Simulation summary

1. YCu₃Te₃ (space group R3̄, no. 148), neutral Vac_Y, 28-atom supercell: GGA-PBEsol mean outward shift of the defect site's first shell of neighbours -0.031 Å, largest shift of a host atom 0.306 Å
2. ScInAl2O6 (space group R3), neutral In-on-Al antisite (site 2 of 2), 40-atom cell: GGA-PBEsol mean outward shift of the defect site's first shell of neighbours 0.161 Å, largest shift of a host atom 0.207 Å
3. In5NAs4 (space group Cm), neutral As vacancy (site 4 of 4), 30-atom cell: r²SCAN mean outward shift of the defect site's first shell of neighbours -0.200 Å, largest shift of a host atom 0.406 Å
4. Mg₃ZnIn₂ (space group P6̄2m, no. 189), neutral Vac_In, 36-atom supercell: r²SCAN mean outward shift of the defect site's first shell of neighbours -0.068 Å, largest shift of a host atom 0.129 Å
5. SiGe (space group C2/m, no. 12), neutral Ge_Si (site 1 of 3), 36-atom supercell: GGA-PBE mean outward shift of the defect site's first shell of neighbours 0.043 Å, largest shift of a host atom 0.046 Å
6. HfSTe (space group P3m1, no. 156), neutral Vac_Te (site 4 of 4), 36-atom supercell: PBE+D3(BJ) mean outward shift of the defect site's first shell of neighbours 0.297 Å, largest shift of a host atom 0.340 Å
7. HfZr₃N₄ (space group P1̄, no. 2), neutral Vac_N (next to 1 Hf and 5 Zr), 32-atom supercell: GGA-PBEsol mean outward shift of the defect site's first shell of neighbours 0.060 Å, largest shift of a host atom 0.078 Å
8. Mg₄CdZnAs₄ (space group P1, no. 1), neutral Zn_As (next to 1 Cd and 6 Mg), 30-atom supercell: GGA-PBEsol mean outward shift of the defect site's first shell of neighbours -0.053 Å, largest shift of a host atom 0.533 Å
9. Zr₃TiN₄ (space group P4/mmm, no. 123), neutral Vac_Ti, 32-atom supercell at +0.75% (001) epitaxial strain: GGA-PBE mean outward shift of the defect site's first shell of neighbours 0.126 Å, largest shift of a host atom 0.132 Å
10. SnBi (space group Imm2, no. 44), neutral Vac_Bi, 32-atom supercell at +2.4% (100) epitaxial strain: GGA-PBEsol mean outward shift of the defect site's first shell of neighbours -0.205 Å, largest shift of a host atom 1.519 Å
11. CuAl₆ (space group C2/m, no. 12), neutral Vac_Cu, 35-atom supercell: GGA-PBEsol mean outward shift of the defect site's first shell of neighbours -0.012 Å, largest shift of a host atom 0.057 Å
12. HfSn₂S₄Se₂ (space group P3m1, no. 156), neutral Se_Sn (next to 3 S and 3 Se), 36-atom supercell: PBE+D3(BJ) mean outward shift of the defect site's first shell of neighbours -0.023 Å, largest shift of a host atom 0.041 Å